r2SCAN meta-GGA run on hexagonal ditantalum nitride (space group P3̄1m), aluminum dissolved at low concentration finished: E_sol(Al_Ta) = 1.01 eV, enthalpy of solution of Al substituting for Ta at the solubility limit = 1.74 eV, volume change per Al atom substituting for Ta = -2.0 Å^3, Al_Ta–vacancy binding energy = 0.67 eV